DFT results

In5CuNi4 (space group P4/m) / DFT (r2SCAN) / D(E) averaged from about 0.2 eV below to about 0.2 eV above E_F: 0.353 states/eV per atom
Ru2Ga3 (space group P63/mmc) / DFT (PBEsol) / D(E) averaged from about 0.2 eV below to about 0.2 eV above E_F: 0.492 states/eV per atom / single-crystal elastic constant C11: 151.0 GPa / single-crystal elastic constant C12: 151.6 GPa / single-crystal elastic constant C13: 143.1 GPa / single-crystal elastic constant C33: 224.7 GPa / single-crystal elastic constant C44: 136.9 GPa
MnFePd3Ni3 (space group P-4m2), -0.8% biaxial strain in the (100) plane / DFT (PBEsol) / D(E) averaged from about 0.2 eV below to about 0.2 eV above E_F: 0.682 states/eV per atom / spin polarisation near the Fermi level: -38.97 % / maximum spin magnetic moment on a single atom: 3.665 Bohr magnetons / elastic strain energy: 1.266 meV atom⁻¹ / mean biaxial stress (tension positive): -1.975 GPa
theta-TaN (space group P-6m2) / SCAN / D(E) averaged from about 0.2 eV below to about 0.2 eV above E_F: 0.029 states/eV per atom